First-principles data

La2Ni4SnSb3 (112) surface [P-4m2], terminated by NiSb over La2Ni2SnSb by DFT (r2SCAN) => workfunction 3.97 eV
Fe3Al8 (110) surface [C2/c], terminated by Al over FeAl by DFT (r2SCAN) => workfunction 4.13 eV
Sb17S27 (010) surface [P1], terminated by Sb over S and S by r2SCAN+rVV10 => workfunction 4.93 eV
BaPt4Si4 (110) surface [I4/m], terminated by half a plane of Ba over Pt by DFT (r2SCAN) => workfunction 2.45 eV
Ca2Cu5Al5 (011) surface [Pmmm], terminated by 2 Cu over CuAl3 by DFT (r2SCAN) => workfunction 4.41 eV
Sr8Mn2FeN8 (110) surface [C2/m], terminated by Sr over N by DFT (r2SCAN) => workfunction 2.15 eV
ZrMoSi (101) surface [Pnma], terminated by ZrSi over Zr by DFT (r2SCAN) => workfunction 3.66 eV
Sc4GeS2 (100) surface [Cmcm], terminated by Sc4GeS2 over Sc4GeS2 by DFT (r2SCAN) => workfunction 3.38 eV
Ti3TaC4 (201) surface [Cmmm], terminated by Ti3TaC4 over Ti3TaC4 by DFT (r2SCAN) => workfunction 4.00 eV
Ca3Ga5 (001) surface [Cmcm], terminated by Ca over Ga by DFT (r2SCAN) => workfunction 2.95 eV
BaPtAuAl5 (100) surface [Imm2], terminated by BaPtAuAl5 over BaPtAuAl5 by DFT (r2SCAN) => workfunction 4.01 eV
Fe3Ga2 (0001) surface [R-3m], terminated by half a plane of Fe over Ga by DFT (r2SCAN) => workfunction 4.12 eV
VRhAs [Pnma], (210) surface, ending in As over V by DFT (r2SCAN) => workfunction 4.49 eV
Sr2Ru3O10 (001) surface [P-1], terminated by half a plane of O over O and Sr by DFT (r2SCAN) => workfunction 4.95 eV
rock-salt YTe [Fm-3m], (111) surface, ending in Y over Te by r2SCAN+rVV10 => workfunction 3.67 eV
PdBe5 (110) surface [F-43m], terminated by PdBe3 over 2 Be by DFT (r2SCAN) => workfunction 4.64 eV
LaAuIn (11-21) surface [P-62m], terminated by half a plane of AuIn over 2 Au by DFT (r2SCAN) => workfunction 3.53 eV
RuRhGa2 (111) surface [Fm-3m], terminated by Rh over Ga by DFT (r2SCAN) => workfunction 4.69 eV
TiV2C (001) surface [Cmcm], terminated by half a plane of V over V by DFT (r2SCAN) => workfunction 3.98 eV
VCrMnAl (100) surface [F-43m], terminated by VAl over CrMn by DFT (r2SCAN) => workfunction 3.47 eV
ScRh6P4 (0001) surface [P-6], terminated by Rh3P3 over ScRh3P by DFT (r2SCAN) => workfunction 5.12 eV
La2NiGa12 (100) surface [P4/nbm], terminated by La2NiGa4 over 2 Ga by DFT (r2SCAN) => workfunction 3.79 eV
CaMgPt2Si2 (10-11) surface [P-3m1], terminated by Mg over Pt by DFT (r2SCAN) => workfunction 3.56 eV
Li2LaTa2O7 (103) surface [I4/mmm], terminated by O over O and Li by DFT (r2SCAN) => workfunction 2.64 eV
PdSn3 [Cmce], (001) surface, ending in 2 Sn (out of 3 Sn) over 3 Sn, 2 Pd, 3 Sn, 3 Sn and 2 Pd by DFT (r2SCAN) => workfunction 4.20 eV
LaNi2In (100) surface [Pmma], terminated by half a plane of Ni over LaNiIn by DFT (r2SCAN) => workfunction 3.46 eV
LaB2C2 [P4/mbm], (100) surface, ending in B over C by DFT (r2SCAN) => workfunction 5.72 eV
Cu3FeS4 [I-42m], (101) surface, ending in half a plane of Cu over S, Cu, S and Fe by DFT (r2SCAN) => workfunction 5.90 eV
Ru2CrGe [Fm-3m], (100) surface, ending in CrGe over 2 Ru by DFT (r2SCAN) => workfunction 3.53 eV
DyCr4Al8 [I4/mmm], (110) surface, ending in 2 Al over 2 Al and DyCr2 by DFT (r2SCAN) => workfunction 4.55 eV
Zr3Ru4Sb [R-3m], (0001) surface, ending in Sb over Ru by DFT (r2SCAN) => workfunction 4.40 eV
C14 ScRu2 (10-11) surface, terminated by half a plane of Ru over ScRu by DFT (r2SCAN) => workfunction 3.66 eV